Simulation summary

C14 Laves phase LuOs2 by RPBE (remark: not checked against measurements) → total Fermi surface area, summed over both spins 28.4 Å⁻², ⟨vF⟩ 3.30 ×10⁵ m/s, DOS at EF 1.09 states/(eV atom)
polar orthorhombic (Pca21) HfO2 with Sn on 6.25% of the cation sites and uncompensated vacancies on 1.56% of the O sites, stress-free, one quasi-random Hf30Sn2O63 cell by HSE06 (remark: not checked against measurements) → unit-cell parameter a 5.262 Å, lattice parameter b 5.026 Å, lattice constant c 5.072 Å
gas-phase dissociative electron attachment e⁻ + SiH3(iBu) → SiH2(iBu)⁻ + H by B2GP-PLYP-D3(BJ)//ωB97X-D3(BJ) (remark: not checked against measurements) → thermochemical onset at 0 K 2.71 eV
the gas-phase ligand exchange IrF6 + SiH3N(CH3)2 → Ir(N(CH3)2)F5 + SiH3F by transition-state theory with Eckart tunneling on ωB97M-V//ωB97X-D3(BJ) (remark: not checked against measurements; in ωB97M-V at 300 °C it's limited by collisions, so only an upper bound; needs a change of spin, so may be far slower; overstated, as the saddle lies below the reactants; strong spin-orbit coupling is left out) → log10 of the reaction probability per collision (100 °C, quartet path, high-pressure limit) 0.0, log10 of the reaction probability per collision (200 °C, quartet path, high-pressure limit) 0.0, log10 of the reaction probability per collision (300 °C, quartet path, high-pressure limit) 0.0, log10 of the reaction probability per collision (400 °C, quartet path, high-pressure limit) 0.0
(110) face of bare molybdenum, ordered monolayer of the thiol C11H24S (R-SH → RS* + ½ H2, R = undecyl), 4.77 molecules per nm², 1 per cell by r2SCAN+rVV10 on rev-vdW-DF2 geometries (remark: this kind of calculation missed its lab check; such changes were mostly too negative) → ΔWF upon coating -2.21 eV
the reaction SiCl2I2* → SiCl2I* + I* on Ni/Si-terminated NiSi(111) by RPBE//rev-vdW-DF2 (remark: not checked against measurements) → ΔE_rxn (species adsorbed separately) -1.50 eV
gas-phase dissociative electron attachment e⁻ + nOctSH → CH3CH2CH2CH2CH2CH2CH2CHSH⁻ + H, parent molecule: 1-octanethiol by PBE0-D3(BJ)//ωB97X-D3(BJ) (remark: not checked against measurements) → thermochemical onset at 0 K 3.25 eV
polar orthorhombic (space group No. 29) ZrO2 with Sc on 6.25% of cation sites, compensating V_O on 1.56% and uncompensated V_O on 1.56% of O sites, stress-free, one quasi-random Zr30Sc2O62 cell by r2SCAN+rVV10 → average Born effective charge of Sc 4.02 e, average Born effective charge of Zr 5.29 e, average Born effective charge of O -2.69 e
CHCHCH(ads) → C2H2(ads) + CH(ads) on Cu(111) by rev-vdW-DF2 → length of the breaking C-C bond at the TS 2.13 Å, transition-state imaginary-mode wavenumber with immobile slab atoms, sign dropped 301 cm-1, net Bader charge of the adsorbate at the transition state -0.91 e, zero-point vibrational energy correction to the forward reaction barrier -0.08 eV
SiC (space group P63mc, No. 186), F dopant on the C sublattice at the Si core of the 90° Shockley partial on the basal plane, 4H polytype, Burgers vector 1/3⟨1-100⟩, line along ⟨11-20⟩, glide plane (0001), core structure: glide set, with the double-period reconstruction, one defect per 12.3 Å of line by dielectric-dependent r2SCAN hybrid on r2SCAN geometries (remark: the same calculation in r2SCAN missed its lab check in Si) → defect–dislocation binding energy for q = +1, positive for attraction 2.39 eV
gaseous WHCl5, name: pentachlorohydridotungsten by binary-encounter-Bethe (BEB) theory on Hartree-Fock orbitals with an ωB97M-V threshold (remark: not checked against measurements; Hartree-Fock's electronic state may differ from DFT's) → total electron ionization cross section at 12 eV 0.175 Å², total electron ionization cross section at 15 eV 1.76 Å², total electron ionization cross section at 20 eV 6.36 Å², total electron ionization cross section at 30 eV 12.8 Å², total electron ionization cross section at 50 eV 18.0 Å², total electron ionization cross section at 70 eV 19.0 Å²
bare W(110), reaction [C2H5S]* + Hf(NMe2)4 → NMe2* + [C2H5S]Hf(NMe2)3 (Hf(NMe2)4 = tetrakis(dimethylamido)hafnium) at a full inhibitor layer of diethyl sulfide (bound by Et2S → C2H5S* + C2H5*; 2.7 per nm²), 1.48 nm² cell, gas at 10 Pa by transition-state theory on optB88-vdW//r2SCAN+rVV10 (remark: not checked against measurements; from a constrained structure, not a true saddle; the constraint may raise the top; with estimated vibrations) → base-10 logarithm of the per-site net rate in s⁻¹ at 150 °C, assuming no competing reactions -21.6, base-10 logarithm of the per-site net rate in s⁻¹ at 250 °C, assuming no competing reactions -18.6, base-10 logarithm of the per-site net rate in s⁻¹ at 350 °C, assuming no competing reactions -16.6
SiO2 layer on the (111) surface of silicon, Si atom (bonded to 3 O at 1.62 to 1.64 Å and 1 Si at 2.38 Å; 1.4 Å from the defect's centre; 3.7 Å into the amorphous SiO2 from the interface) at an O vacancy (charge 0; 5.1 Å into the amorphous SiO2 from the interface) in a stack by HSE06 (remark: one small model of the interface) → Si IAO charge (ground state) 1.41 e
3C-GaP, Sn-on-P substitution (SnP), charge -1 by r²SCAN → Sn off-centering distance d_off 0.00 Å
RhF4/Rh(111) adsorption system by detailed balance with unit sticking on RPBE//rev-vdW-DF2 (remark: the same calculation in rev-vdW-DF2 missed its lab check on binding energies) → log10 of the rate constant for desorption in s⁻¹ at 200 °C -8.1, log10 of the rate constant for desorption in s⁻¹ at 300 °C -3.7, log10 of the rate constant for desorption in s⁻¹ at 400 °C -0.6
a-InGaZnO (In:Ga:Zn = 4:2:3), In atom (bonded to 5 O; to 6 O without the defect; 2.47 Å from the defect) at an O vacancy (charge +2; the missing O was bonded to 2 In, 1 Ga and 1 Zn; nearest metals Ga at 2.0 Å, In at 2.1 Å, In at 2.5 Å, Zn at 2.6 Å and Zn at 3.2 Å) by r²SCAN (remark: not checked against measurements; a learned potential made the glass; without the cell's charged background, about 0.2 eV higher per unit of positive charge; with the core hole its sign may differ) → initial-state In 1s core-level binding energy shift relative to the In average in the defect-free film -0.43 eV, In 1s BE shift (initial state only, same atom, defective minus pristine) 0.35 eV